We ran rev-vdW-DF2//r2SCAN+rVV10 on the etch step (*O)2Si(OH)2 + H2O(g) → (*O)Si(OH)3 + *OH (H2O breaking the Si-O back bond, with a neighbouring group of the surface as the proton's relay; once the site has reacted with 1 H2O) on amorphous SiO2 with 1.4 free OH per nm² (at the Si that starts bonded to O at 1.61, O at 1.62, O at 1.63 and O at 1.63 Å, whose 1.63 Å bond breaks, 1.45 nm² cell) (remark: r2SCAN+rVV10 missed its lab check on barriers; one patch of a glass that a learned potential made; one site of one small amorphous model; the surface is metastable, as it has a lower form) and found that its activation barrier (from the adsorbed state) is 2.39 eV, its transition-state energy (relative to the separated reactants) is 1.83 eV and its reverse barrier is 2.00 eV.
When an N atom (bonded to 4 Ga at 1.90 to 2.00 Å; 2.5 Å from the defect's centre; 1.6 Å into the GaN from the interface at the Ga face (0001) of GaN) at interstitial H (charge -1; 0.1 Å into the amorphous Al2O3 from the interface at the Ga face (0001) of GaN) in a stack of Al$_{2}$O$_{3}$/GaN(0001) is calculated with HSE06 ΔSCF (remark: atoms' shifts narrowly missed their lab check; one small model of the interface; the glass has partly ordered), the core-level N 1s binding-energy shift (relative to the mean line inside the GaN without the defect) is -0.95 eV.
When the activated complex through which RuCl4 and AlI3 exchange ligands in the gas phase to form RuCl3I and AlClI2 (step 2 of the 2-step path with 2S+1 = 1) is calculated with ωB97X-D3(BJ), the magnitude of the imaginary frequency is 28 cm-1 and the total Hirshfeld charge on the first reactant's atoms is -0.04 e.
We ran r2SCAN molecular dynamics on one impact of a neutral 25 eV Ar atom on p(2×2)-reconstructed clean Si(100) with buckled dimers (incident at 75° from the normal, on a line that passes 1.56 Å from Si at the top and 1.55 Å from Si 0.7 Å below the top, slab at 0 K) (remark: one trajectory, not a mean) and found that its kinetic energy of the atoms that stay (at the run's end, after 244 fs) is 2.33 eV, its gain in potential energy (at the run's end, after 244 fs) is 1.92 eV and its energy carried off by the damping that stands for the surrounding solid (at the run's end, after 244 fs) is 0.75 eV.
We ran PBEsol + harmonic transition-state theory on rescaled r2SCAN geometries and vibrations on migration of the boron interstitial in cubic cobalt disilicide (CoSi$_{2}$) (No. 225) (resting state: B_Co + kicked-out Co) (remark: not checked against measurements; the lowest interstitial has a host atom off its site, which may take a high barrier to reach; in the undisturbed crystal it would dissolve less, bind to vacancies much more strongly and perhaps move faster; reaching this path from the most stable site may cost more) and found that its log10 of the diffusivity in m²/s (100 °C) is -39.2, its log10 of the diffusivity in m²/s (400 °C) is -24.6, its log10 of the diffusivity in m²/s (800 °C) is -17.8, its activation energy of diffusion (Arrhenius slope at 400 °C) is 2.43 eV and its log10 of the diffusion prefactor D0 in m²/s (400 °C) is -6.3.
When gaseous YCl2(NiPr2)⁺ (doublet, cation of: dichloro(diisopropylamido)yttrium) is calculated with ωB97X-D3(BJ), the Hirshfeld charge on the Y atom is 0.79 e, the Hirshfeld charge on each Cl atom is -0.25 e, the Hirshfeld charge on the diisopropylamido ligand is 0.71 e, the Hirshfeld spin population on the Y atom is 0.03, the Hirshfeld spin population on each Cl atom is 0.01 and the Hirshfeld spin population on the diisopropylamido ligand is 0.95.
When Ga_P substitutional defect at a 30° Shockley partial with P core in cubic boron phosphide (BP) (No. 216) (Burgers vector 1/6⟨112⟩, line along ⟨110⟩, glide plane (111), core structure: glide set, with its core atoms paired along the line, one defect per 12.8 Å of line) is calculated with r2SCAN, the distance from Ga to its nearest atom (at the core, charge -2) is 2.02 Å, the Löwdin charge of Ga (at the core, charge -2) is 0.22 e, the distance of its best site from the core's centre (charge -2) is 0.9 Å and the excess Voronoi volume of its best site in the clean core (charge -2) is 9.4 %.
When O$_{2}$ adsorbed on the clean Ru(10$\bar{1}$0) surface (not dissociated, surface concentration 1.09E14 cm-2) is calculated with rev-vdW-DF2 (remark: at best metastable, as a reacted form is lower in r2SCAN+rVV10), the shortest bond from adsorbate O to surface Ru is 2.15 Å.